interstitial O at the 52.2° Σ75 asymmetric GB in bcc Mo with (3 -4 0)/(2 -11 10) planes, site ranked 119 of 142 by stability with a machine-learned interatomic potential (1 = most stable), 0.67 solute atoms/nm² | LAK + Landauer transport (remark: the same calculation in r2SCAN missed its lab check on pure metals' clean boundaries) | solute contribution to the specific grain boundary resistance 0.030 fΩ m² | specific resistance 1.03 fΩ m² | 1 − T̄ for electrons incident from the (3 -4 0) grain (T̄ = mean transmission probability) 54.3 % | 1 − T̄ for electrons incident from the (2 -11 10) grain (T̄ = mean transmission probability) 53.5 % | conductance per area from the Landauer formula 0.5238 ×10¹⁵ S/m²
Ti at the symmetric Σ9 (221)[1-10] tilt GB in Cu (fcc), on Cu sites, solute coverage 2.61 atoms/nm² | r²SCAN + Landauer transport (remark: this method missed its lab check on pure metals' clean boundaries; may not be converged) | solute contribution to the specific grain boundary resistance 0.331 fΩ m² | specific resistance 0.581 fΩ m² | average electron reflection coefficient 39.9 % | conductance per area from the Landauer formula 0.6861 ×10¹⁵ S/m²